formula, symmetry, system, functional, remark, E_ads of CH3 (r2SCAN) [eV]
L12 CoPt3, -, (111) facet, r2SCAN meta-GGA, -, 0.49
NbGeSb, "P4/nmm, No. 129", "(001) facet, slab: large", r2SCAN meta-GGA, -, 0.44
NiPd3S4, P42/m, -, r2SCAN meta-GGA, +0.20 eV on another face, 0.46
inverse spinel NiFe2O4, Imma, (110) surface, r2SCAN meta-GGA, -, 0.22